(001) theta-Al<sub>2</sub>O<sub>3</sub> surface in C2/m, 5.5-Å-thick slab by DFT (LDA) → conduction band minimum below the vacuum level 4.0 eV; vs experiment: Al2O3 (phase not stated): electron affinity 1.35 eV
Cd2SSe in R-3m, (11-20) surface, 4.0 Å film by DFT-PBE → conduction band minimum below the vacuum level 4.3 eV
CaCdBr<sub>4</sub>, 2D slab by DFT (LDA) → conduction band minimum below the vacuum level 4.5 eV
(010) MgCd<sub>4</sub>STe<sub>4</sub> surface in Cm, 6.9-Å-thick slab by DFT-PBE → conduction band minimum below the vacuum level 3.8 eV